Computed values

Crystal & Space group & Functional & Calculated excess of the optical onset over the energy gap [eV] & Direct-transition absorption onset at α = 10 × 10⁴ cm⁻¹ [eV] & α at 589 nm (direct transitions only) [per μm] & η$_{max}$ of an ideal 0.5 μm thick solar cell (direct transitions only) [%] \\
\hline
U$_{3}$RhRb$_{2}$O$_{12}$ & R$\bar{3}$m, no. 166 & r2SCAN shifted to the HSE06 gap & 0.00 & 1.60 & 0.54 & 28.3 \\